Computed values

monoclinic hafnium(IV) oxide [P2₁/c], Al-for-Hf substitution complexed with a Si-for-Hf substitution, charge 0, spin 1/2, about C1 symmetry, nucleus: Hf with 7 O at 2.05 to 2.20 Å, 2.2 Å from the atom with the most spin by HSE06 (remark: a lower, rearranged state exists; the isotropic part lacks core polarization) => ¹⁷⁷Hf A-tensor eigenvalue of smallest magnitude -17.1 MHz, ¹⁷⁷Hf HFC principal value Aii (second largest in magnitude) -17.7 MHz, ¹⁷⁷Hf principal hyperfine coupling constant (largest in magnitude) -20.2 MHz